Calculated properties

| Formula | Space group | System | Method | Remark | ¹¹⁵In isotropic hyperfine constant [MHz] | Axial component of the ¹¹⁵In hyperfine tensor, (A∥ − a_iso)/2 [MHz] |
|---|---|---|---|---|---|---|
| bixbyite In2O3 | #206 | In vacancy defect, charge -2, spin 1/2, on the In site with 6 O at a mean 2.19 Å, about C1 symmetry, nucleus: In with 6 O at 2.07 to 2.28 Å, 2.28 Å from the atom with the most spin | r²SCAN on HSE06 geometries | this charge is never the stable one; the isotropic part lacks core polarization | -120 | -1.53 |
| indium gallium zinc oxide InGaZnO4 | #10 | Ga-site Al complexed with antisite Zn on the Ga sublattice, Ga and Zn ordered in rows, charge 0, spin 1/2, about Cs symmetry, nucleus: In with 6 O at 2.15 to 2.23 Å, 4.42 Å from the atom with the most spin, mean of 2 alike | HSE06 | the isotropic part lacks core polarization | -14.8 | 0.60 |